{"formula": "SrCaSi (001) covered by Sn (110)", "xc": "r2SCAN+rVV10 with HSE06 band edges", "remark": "this method failed a lab check: a barrier's change between two metals on one substrate", "electron Schottky barrier [eV]": 0.59, "hole Schottky barrier [eV]": 0.25}